Simulation summary

- Σ7 (111) twist grain boundary in fcc Ir: r2SCAN minimum Ir-Ir distance 2.55 angstrom